MgZn5O6 (Cm), Cu substituting for Zn (site 5 of 5), 1 in 15 | r²SCAN+D3(BJ) (remark: doubtful: it includes the strain energy of another functional's geometry) | ΔE_sub 2.67 eV